Calculated properties

Within r2SCAN+rVV10, wurtzite AlN with Ga on 8.33% of the cation sites and Gd on 8.33% of the cation sites (stress-free, one quasi-random Al40Ga4Gd4N48 cell, single domain) (remark: not checked against measurements) is found to have a piezoelectric constant e33 of 1.49 C/m2, a piezoelectric constant e31 of -0.57 C/m2, a piezoelectric constant e15 of -0.38 C/m2 and an effective thin-film piezoelectric coefficient e31,f of -1.06 C/m2.
wurtzite Zn0.67Mg0.33O with Y on 12.5% of the cation sites and compensating vacancies on 6.25% of the cation sites (stress-free, one quasi-random Zn23Mg16Y6O48 cell, single domain) was studied in r2SCAN (remark: not checked against measurements), where its piezoelectric constant e33 equals 1.58 C/m2, its piezoelectric constant e31 equals -0.60 C/m2, its piezoelectric constant e15 equals -0.52 C/m2 and its effective thin-film piezoelectric coefficient e31,f equals -1.50 C/m2.
wz-AlN:Mg,Ta with 16.7% Mg and 8.33% Ta as percentages of all cation sites ((0001) film, +2% biaxial strain, one Al36Mg8Ta4N48 SQS, single-domain) was studied in LDA (remark: not checked against measurements), where its piezoelectric constant e33 equals 2.64 C/m2, its piezoelectric constant e31 equals -0.55 C/m2, its piezoelectric constant e15 equals -0.19 C/m2 and its effective thin-film piezoelectric coefficient e31,f equals -2.04 C/m2.
polar orthorhombic (Pca21) Hf0.5Zr0.5O2 with Lu on 12.5% of the cation sites and Nb on 12.5% of the cation sites (stress-free, one quasi-random Hf12Zr12Lu4Nb4O64 cell, single domain, axis 1 the long one and 3 along the polarization as counted from fluorite) was studied in PBEsol (remark: not checked against measurements), where its piezoelectric constant e33 equals -1.50 C/m2, its piezoelectric constant e31 equals -1.93 C/m2, its piezoelectric constant e32 equals -1.69 C/m2, its piezoelectric constant e15 equals -0.31 C/m2 and its piezoelectric constant e24 equals 0.79 C/m2.
wurtzite GaN ((0001) film at +2% biaxial strain, single domain) was studied in r2SCAN+rVV10 (remark: not checked against measurements), where its piezoelectric constant e33 equals 1.02 C/m2, its piezoelectric constant e31 equals -0.25 C/m2, its piezoelectric constant e15 equals -0.21 C/m2 and its effective thin-film piezoelectric coefficient e31,f equals -0.50 C/m2.
Within HSE06, B4-type AlN with 16.7% of its cation sites occupied by Y, columnar dopant ordering along the c axis (relaxed lattice, Al40Y8N48 simulation cell, single ferroelectric domain) (remark: not checked against measurements) is found to have a piezoelectric constant e33 of 1.73 C/m2, a piezoelectric constant e31 of -0.68 C/m2, a piezoelectric constant e15 of -0.38 C/m2 and an effective thin-film piezoelectric coefficient e31,f of -1.29 C/m2.
polar orthorhombic Hf0.5Zr0.5O2 (space group 29) with cation-site Er at 6.25% and compensating O vacancies on 1.56% of the O sublattice ((111)-oriented film, ε = -2% (biaxial), one Hf15Zr15Er2O63 special quasirandom structure, monodomain, x1 along the long cell axis, x3 along P referenced to fluorite) was studied in LDA (remark: not checked against measurements), where its piezoelectric constant e33 equals -2.01 C/m2, its piezoelectric constant e31 equals -0.53 C/m2, its piezoelectric constant e32 equals -1.63 C/m2, its piezoelectric constant e15 equals -0.01 C/m2 and its piezoelectric constant e24 equals 0.81 C/m2.
polar orthorhombic (Pca21) HfO2 with Al on 12.5% of the cation sites and Nb on 12.5% of the cation sites (stress-free, one quasi-random Hf24Al4Nb4O64 cell, single domain, axis 1 the long one and 3 along the polarization as counted from fluorite) was studied in PBEsol (remark: not checked against measurements), where its piezoelectric constant e33 equals -2.00 C/m2, its piezoelectric constant e31 equals -3.53 C/m2, its piezoelectric constant e32 equals -1.99 C/m2, its piezoelectric constant e15 equals -0.66 C/m2 and its piezoelectric constant e24 equals 0.47 C/m2.
wurtzite-structure Al0.83Sc0.17N with 12.5% of its cation sites occupied by Y (single-domain, fully relaxed Al34Sc8Y6N48 supercell, one special quasi-random structure) was studied in HSE06 (remark: not checked against measurements), where its piezoelectric constant e33 equals 2.29 C/m2, its piezoelectric constant e31 equals -0.73 C/m2, its piezoelectric constant e15 equals -0.30 C/m2 and its effective thin-film piezoelectric coefficient e31,f equals -2.01 C/m2.
polar orthorhombic ZrO2 (space group 29) with cation-site La at 6.25% and compensating O vacancies on 1.56% of the O sublattice ((001)-oriented film, ε = +1% (biaxial), one Zr30La2O63 special quasirandom structure, monodomain, x1 along the long cell axis, x3 along P referenced to fluorite) was studied in PBEsol (remark: not checked against measurements), where its piezoelectric constant e33 equals -1.84 C/m2, its piezoelectric constant e31 equals -2.07 C/m2, its piezoelectric constant e32 equals -1.89 C/m2, its piezoelectric constant e15 equals -0.44 C/m2 and its piezoelectric constant e24 equals 0.64 C/m2.
Within HSE06, wurtzite-structure Al0.67Sc0.33N with 8.33% of its cation sites occupied by Gd (single-domain, fully relaxed Al28Sc16Gd4N48 supercell, one special quasi-random structure) (remark: not checked against measurements) is found to have a piezoelectric constant e33 of 2.50 C/m2, a piezoelectric constant e31 of -0.69 C/m2, a piezoelectric constant e15 of -0.28 C/m2 and an effective thin-film piezoelectric coefficient e31,f of -2.31 C/m2.
Within HSE06, Mg- and Mo-codoped o-ZrO2 (Pca2₁), Mg at 3.12% and Mo at 3.12% of the cation sublattice (zero external stress, one Zr30MgMoO64 SQS supercell, one domain, index 1 for the long axis and 3 for the polar axis, pointing along P relative to fluorite) (remark: not checked against measurements) is found to have a piezoelectric constant e33 of -1.78 C/m2, a piezoelectric constant e31 of -2.91 C/m2, a piezoelectric constant e32 of -2.09 C/m2, a piezoelectric constant e15 of -0.49 C/m2 and a piezoelectric constant e24 of 0.52 C/m2.
Within PBEsol, wurtzite-structure GaN with 50% of its cation sites occupied by Sc ((0001) film, -1% biaxial strain, one Ga24Sc24N48 SQS, single-domain) (remark: not checked against measurements) is found to have a piezoelectric constant e33 of 2.23 C/m2, a piezoelectric constant e31 of -0.62 C/m2, a piezoelectric constant e15 of -0.24 C/m2 and an effective thin-film piezoelectric coefficient e31,f of -2.35 C/m2.
Within HSE06, wz-ZnO:Li,Al with 25% Li and 25% Al as percentages of all cation sites (single-domain, fully relaxed Zn24Li12Al12O48 supercell, one special quasi-random structure) (remark: not checked against measurements) is found to have a piezoelectric constant e33 of 1.19 C/m2, a piezoelectric constant e31 of -0.43 C/m2, a piezoelectric constant e15 of -0.41 C/m2 and an effective thin-film piezoelectric coefficient e31,f of -0.93 C/m2.
Within PBEsol, Ce-alloyed polar Pca2₁ HfO2 with Ce on 25% of cation sites (zero external stress, one Hf24Ce8O64 SQS supercell, one domain, index 1 for the long axis and 3 for the polar axis, pointing along P relative to fluorite) (remark: not checked against measurements) is found to have a piezoelectric constant e33 of -1.08 C/m2, a piezoelectric constant e31 of -0.67 C/m2, a piezoelectric constant e32 of -0.93 C/m2, a piezoelectric constant e15 of -0.04 C/m2 and a piezoelectric constant e24 of 0.71 C/m2.
polar orthorhombic ZrO2 (space group 29) with cation-site Zn at 3.12% and compensating O vacancies on 1.56% of the O sublattice ((001)-oriented film, ε = -2% (biaxial), one Zr31ZnO63 special quasirandom structure, monodomain, x1 along the long cell axis, x3 along P referenced to fluorite) was studied in r2SCAN (remark: not checked against measurements; functionals disagree widely), where its piezoelectric constant e33 equals -0.68 C/m2.
Within r2SCAN+rVV10, polar orthorhombic (Pca21) ZrO2 with Sc on 3.12% of the cation sites and V on 3.12% of the cation sites (stress-free, one quasi-random Zr30ScVO64 cell, single domain, axis 1 the long one and 3 along the polarization as counted from fluorite) (remark: not checked against measurements) is found to have a piezoelectric constant e33 of -1.74 C/m2, a piezoelectric constant e31 of -2.20 C/m2, a piezoelectric constant e32 of -2.09 C/m2, a piezoelectric constant e15 of -0.39 C/m2 and a piezoelectric constant e24 of 0.72 C/m2.
Within LDA, polar o-phase (Pca21) Hf0.75Zr0.25O2 containing uncompensated O vacancies at a site concentration of 1.56% (zero external stress, one Hf24Zr8O63 SQS supercell, one domain, index 1 for the long axis and 3 for the polar axis, pointing along P relative to fluorite) (remark: not checked against measurements) is found to have a piezoelectric constant e33 of -1.71 C/m2, a piezoelectric constant e31 of -1.19 C/m2, a piezoelectric constant e32 of -1.43 C/m2, a piezoelectric constant e15 of -0.16 C/m2 and a piezoelectric constant e24 of 0.73 C/m2.
polar orthorhombic (Pca21) HfO2 with Lu on 6.25% of the cation sites and compensating vacancies on 1.56% of the O sites ((001) film at 0% biaxial strain, one quasi-random Hf30Lu2O63 cell, single domain, axis 1 the long one and 3 along the polarization as counted from fluorite) was studied in r2SCAN+rVV10 (remark: not checked against measurements), where its piezoelectric constant e33 equals -1.27 C/m2, its piezoelectric constant e31 equals -1.32 C/m2, its piezoelectric constant e32 equals -1.33 C/m2, its piezoelectric constant e15 equals -0.18 C/m2 and its piezoelectric constant e24 equals 0.61 C/m2.
Within LDA, Si- and Ti-codoped o-HfO2 (Pca2₁), Si at 3.12% and Ti at 3.12% of the cation sublattice (zero external stress, one Hf30SiTiO64 SQS supercell, one domain, index 1 for the long axis and 3 for the polar axis, pointing along P relative to fluorite) (remark: not checked against measurements) is found to have a piezoelectric constant e33 of -1.64 C/m2, a piezoelectric constant e31 of -2.14 C/m2, a piezoelectric constant e32 of -1.71 C/m2, a piezoelectric constant e15 of -0.45 C/m2 and a piezoelectric constant e24 of 1.03 C/m2.
Within HSE06, wurtzite AlN with Lu on 50% of the cation sites (stress-free, one quasi-random Al24Lu24N48 cell, single domain) (remark: not checked against measurements) is found to have a piezoelectric constant e33 of 2.74 C/m2, a piezoelectric constant e31 of -0.66 C/m2, a piezoelectric constant e15 of -0.16 C/m2 and an effective thin-film piezoelectric coefficient e31,f of -2.67 C/m2.
wurtzite Al0.67Sc0.33N with Y on 16.7% of the cation sites ((0001) film at 0% biaxial strain, one quasi-random Al24Sc16Y8N48 cell, single domain) was studied in LDA (remark: not checked against measurements), where its piezoelectric constant e33 equals 3.38 C/m2, its piezoelectric constant e31 equals -0.91 C/m2, its piezoelectric constant e15 equals -0.24 C/m2 and its effective thin-film piezoelectric coefficient e31,f equals -3.97 C/m2.
Pca21-phase ZrO2 doped with 3.12% Gd and 3.12% Ga (cation-site basis) and containing 1.56% compensating O vacancies (O-site basis) (zero external stress, one Zr30GdGaO63 SQS supercell, one domain, index 1 for the long axis and 3 for the polar axis, pointing along P relative to fluorite) was studied in PBEsol (remark: not checked against measurements), where its piezoelectric constant e33 equals -1.25 C/m2, its piezoelectric constant e31 equals -0.97 C/m2, its piezoelectric constant e32 equals -1.56 C/m2, its piezoelectric constant e15 equals -0.11 C/m2 and its piezoelectric constant e24 equals 0.86 C/m2.
Te-alloyed polar Pca2₁ HfO2 with Te on 12.5% of cation sites (zero external stress, one Hf28Te4O64 SQS supercell, one domain, index 1 for the long axis and 3 for the polar axis, pointing along P relative to fluorite) was studied in r2SCAN (remark: not checked against measurements; functionals disagree widely), where its piezoelectric constant e33 equals -0.65 C/m2.
Within r2SCAN+rVV10, polar orthorhombic Hf0.5Zr0.5O2 (space group 29) with cation-site Y at 12.5% and compensating O vacancies on 3.12% of the O sublattice ((001)-oriented film, ε = 0% (biaxial), one Hf14Zr14Y4O62 special quasirandom structure, monodomain, x1 along the long cell axis, x3 along P referenced to fluorite) (remark: not checked against measurements) is found to have a piezoelectric constant e33 of -0.76 C/m2, a piezoelectric constant e31 of -0.03 C/m2, a piezoelectric constant e32 of -1.12 C/m2, a piezoelectric constant e15 of 0.21 C/m2 and a piezoelectric constant e24 of 0.70 C/m2.
Within r2SCAN+rVV10, Pca2₁ ZrO2 with 12.5% La on cation sites and compensating vacancies on 3.12% of O sites, dopants filling adjacent cation planes perpendicular to the b axis in turn (fully relaxed Zr28La4O62 supercell, single-domain, x_1 along the long axis and x_3 along P, with P referenced to fluorite) (remark: not checked against measurements; linear only in small strains; functionals disagree widely) is found to have a piezoelectric constant e33 of -1.43 C/m2.
Within LDA, Pca21-phase Hf0.5Zr0.5O2 doped with 3.12% La and 3.12% Y (cation-site basis) and containing 1.56% compensating O vacancies (O-site basis) (zero external stress, one Hf15Zr15LaYO63 SQS supercell, one domain, index 1 for the long axis and 3 for the polar axis, pointing along P relative to fluorite) (remark: not checked against measurements) is found to have a piezoelectric constant e33 of -1.68 C/m2, a piezoelectric constant e31 of -1.05 C/m2, a piezoelectric constant e32 of -1.63 C/m2, a piezoelectric constant e15 of -0.13 C/m2 and a piezoelectric constant e24 of 0.70 C/m2.
Within LDA, the polar Pca2₁ phase of Hf0.5Zr0.5O2 doped with N on 3.12% of anion sites and compensated by vacancies on 1.56% of O sites (zero external stress, one Hf16Zr16O61N2 SQS supercell, one domain, index 1 for the long axis and 3 for the polar axis, pointing along P relative to fluorite) (remark: not checked against measurements) is found to have a piezoelectric constant e33 of -1.26 C/m2, a piezoelectric constant e31 of -0.97 C/m2, a piezoelectric constant e32 of -1.34 C/m2, a piezoelectric constant e15 of -0.11 C/m2 and a piezoelectric constant e24 of 0.72 C/m2.
Within r2SCAN, polar orthorhombic ZrO2 (space group 29) with cation-site Mg at 3.12% and compensating O vacancies on 1.56% of the O sublattice ((111)-oriented film, ε = -1% (biaxial), one Zr31MgO63 special quasirandom structure, monodomain, x1 along the long cell axis, x3 along P referenced to fluorite) (remark: not checked against measurements) is found to have a piezoelectric constant e33 of -1.51 C/m2, a piezoelectric constant e31 of -1.55 C/m2, a piezoelectric constant e32 of -1.85 C/m2, a piezoelectric constant e15 of -0.26 C/m2 and a piezoelectric constant e24 of 0.71 C/m2.
polar orthorhombic (Pca21) HfO2 with Gd on 6.25% of the cation sites and compensating vacancies on 1.56% of the O sites ((111) film at +1% biaxial strain, one quasi-random Hf30Gd2O63 cell, single domain, axis 1 the long one and 3 along the polarization as counted from fluorite) was studied in r2SCAN (remark: not checked against measurements), where its piezoelectric constant e33 equals -1.28 C/m2, its piezoelectric constant e31 equals -2.17 C/m2, its piezoelectric constant e32 equals -1.56 C/m2, its piezoelectric constant e15 equals -0.37 C/m2 and its piezoelectric constant e24 equals 0.57 C/m2.
wz-AlN:Mg,Ta with 25% Mg and 12.5% Ta as percentages of all cation sites ((0001) film, -2% biaxial strain, one Al30Mg12Ta6N48 SQS, single-domain) was studied in r2SCAN+rVV10 (remark: not checked against measurements), where its piezoelectric constant e33 equals 1.50 C/m2, its piezoelectric constant e31 equals -0.66 C/m2, its piezoelectric constant e15 equals -0.43 C/m2 and its effective thin-film piezoelectric coefficient e31,f equals -1.25 C/m2.
Within r2SCAN, polar orthorhombic (Pca21) HfO2 with Mg on 3.12% of the cation sites and compensating vacancies on 1.56% of the O sites (stress-free, one quasi-random Hf31MgO63 cell, single domain, axis 1 the long one and 3 along the polarization as counted from fluorite) (remark: not checked against measurements) is found to have a piezoelectric constant e33 of -1.15 C/m2, a piezoelectric constant e31 of -1.72 C/m2, a piezoelectric constant e32 of -1.42 C/m2, a piezoelectric constant e15 of -0.29 C/m2 and a piezoelectric constant e24 of 0.59 C/m2.